DFT (r2SCAN) run on regular C-C bond with added H in interface model 4 of SiO2 on the polar faces of 4H-SiC, depth 1.1 Å in the 4H-SiC, SiO2 on Si-face (0001), interface 1 (remark: one site in one model; the same calculation in HSE06 missed its lab check) finished: E_t − E_v (0/-1), 4H-SiC = 1.91 eV
hybrid DFT (HSE06) run on O interstitial near the Al2O3/4H-SiC(0001) interface, 0.4 Å into the amorphous Al2O3 from interface 2, the C face, (000-1), of 4H-SiC against Al2O3, bonded to 1 C + 2 Si at charge +2, bonded to 1 Al + 1 C at charge -2 (remark: one site in one model; includes a wider rearrangement of the stack; involves a charge that breaks a bond of the interface's own; not converged with the cell's size; this method missed its lab check) finished: E_t − E_v (0/-2), 4H-SiC = 1.04 eV, E_C − ε(0/-2) of 4H-SiC = 2.09 eV, trap energy E_T − E_V for the 0/-2 transition, with respect to the a-Al2O3 valence band = 3.45 eV, E_c − E(0/-2), amorphous Al2O3 = 1.99 eV